{"compound": "elementary step cod* → cyclo[CH₂CH₂CHCHCH₂CHCHCH]* + H* on the Ir(100) surface", "system": "cod: 1,5-cyclooctadiene", "method": "harmonic transition-state theory on rev-vdW-DF2", "remark": "this method missed its lab check on barriers", "log10 of the forward rate constant in s⁻¹ (200 °C)": 9.4, "log10 of the forward rate constant in s⁻¹ (300 °C)": 9.9, "log10 of the forward rate constant in s⁻¹ (400 °C)": 10.4, "log10 of the backward rate constant in s⁻¹ (300 °C, per site at unit coverages)": 3.2, "log10 of the reaction probability per collision from the gas (300 °C)": 0.0}
{"compound": "elementary step cyclo[CH(O)CH₂CH₂CHCHCH₂CH₂CH]* → cyclo[CCH(O)CH₂CH₂CHCHCH₂CH₂]* + H* on the Rh(100) surface", "method": "harmonic transition-state theory on rev-vdW-DF2", "remark": "this method missed its lab check on barriers", "log10 of the forward rate constant in s⁻¹ (200 °C)": 13.0, "log10 of the forward rate constant in s⁻¹ (300 °C)": 13.1, "log10 of the forward rate constant in s⁻¹ (400 °C)": 13.1, "log10 of the backward rate constant in s⁻¹ (300 °C, per site at unit coverages)": 6.3}
{"compound": "reaction CH₃CH₂I* → C₂H₅* + I* on Ru(0001) precovered with 1.3 DMBD per nm²", "system": "1.59 nm² cell, dmbd: 2,3-dimethylbutadiene", "method": "harmonic transition-state theory on rev-vdW-DF2", "remark": "this method missed its lab check on clean surfaces' barriers; further bonds break past the saddle", "log10 of the forward rate constant in s⁻¹ (200 °C)": 11.9, "log10 of the forward rate constant in s⁻¹ (300 °C)": 12.1, "log10 of the forward rate constant in s⁻¹ (400 °C)": 12.2, "log10 of the backward rate constant in s⁻¹ (300 °C, per site at unit coverages)": -0.8}
{"compound": "the reaction NH2* → NH* + H* on Mo(321) precovered with 14.4 NH per nm²", "system": "1.11 nm² cell", "method": "harmonic transition-state theory on RPBE//rev-vdW-DF2", "remark": "the barrier may be too high, as the path starts above the reactants' lowest state; the layer rearranges into a higher form than its reference, and a lower one may exist; the search may have missed a lower arrangement of the layer", "log10 of the forward rate constant in s⁻¹ (200 °C)": -4.1, "log10 of the forward rate constant in s⁻¹ (300 °C)": -1.1, "log10 of the forward rate constant in s⁻¹ (400 °C)": 1.0, "log10 of the backward rate constant in s⁻¹ (300 °C, per site at unit coverages)": -1.2}